{"compound": "IrH(PF3)4 adsorbed on Al/Ir-terminated IrAl(110)", "method": "rev-vdW-DF2", "longest Ir-P bond length in the adsorbate [Å]": 2.25, "longest F-P bond length in the adsorbate [Å]": 1.58, "length of the Ir–H bond in the adsorbed state [Å]": 1.65}